Crystal, Symmetry, Functional, net magnetization [Bohr magnetons per atom]
CsFe2F7, Immm, r2SCAN+U, 0.00